Simulation summary

orthorhombic Pt2RhSi (Fmmm)
functional: DFT (r2SCAN)
resistivity times mean free path along worst axis: 17.9 ×10⁻¹⁶ Ω m²

SrRh5P3 (Cmcm)
functional: DFT (r2SCAN)
resistivity times mean free path along worst axis: 40.7 ×10⁻¹⁶ Ω m²

tetragonal Sc2CoZnC (P4/mmm)
functional: DFT (r2SCAN)
resistivity times mean free path along worst axis: 20.2 ×10⁻¹⁶ Ω m²

tetragonal Ca2Pt4GeAs3 (P-4m2)
functional: DFT (r2SCAN)
resistivity times mean free path along worst axis: 19.4 ×10⁻¹⁶ Ω m²

HfPd4Zn2Ga (P4/mmm)
functional: DFT (r2SCAN)
resistivity times mean free path along worst axis: 16.1 ×10⁻¹⁶ Ω m²

monoclinic Am5Ru2O12 (C2/m)
functional: DFT (r2SCAN)
resistivity times mean free path along worst axis: 131 ×10⁻¹⁶ Ω m²
spin polarisation of current: 100 %

monoclinic TaNbO4 (P2/c)
functional: DFT (r2SCAN)
resistivity times mean free path along worst axis: 136 ×10⁻¹⁶ Ω m²

hexagonal Sc3Pt2Sn3 (P-62m)
functional: DFT (r2SCAN)
resistivity times mean free path along worst axis: 22.4 ×10⁻¹⁶ Ω m²

tetragonal PdCu2Au (P4/mmm)
functional: DFT (r2SCAN)
resistivity times mean free path along worst axis: 11.9 ×10⁻¹⁶ Ω m²

orthorhombic LaCuZn (Pmma)
functional: DFT (r2SCAN)
resistivity times mean free path along worst axis: 16.3 ×10⁻¹⁶ Ω m²

tetragonal Mg6AgSn (P4/mmm)
functional: DFT (r2SCAN)
resistivity times mean free path along worst axis: 12.1 ×10⁻¹⁶ Ω m²

monoclinic IrPt3B2 (C2/m)
functional: DFT (r2SCAN)
resistivity times mean free path along worst axis: 14.6 ×10⁻¹⁶ Ω m²

monoclinic Y6AsP3S2 (C2/m)
functional: DFT (r2SCAN)
resistivity times mean free path along worst axis: 23.8 ×10⁻¹⁶ Ω m²

tetragonal TaV2Mn3 (P4/mmm)
functional: DFT (r2SCAN)
resistivity times mean free path along worst axis: 91.4 ×10⁻¹⁶ Ω m²

hexagonal Hf4AlSnN2 (P-6m2)
functional: DFT (r2SCAN)
resistivity times mean free path along worst axis: 26.4 ×10⁻¹⁶ Ω m²

rhombohedral Ba2Pt6InAl (R-3m)
functional: DFT (r2SCAN)
resistivity times mean free path along worst axis: 167 ×10⁻¹⁶ Ω m²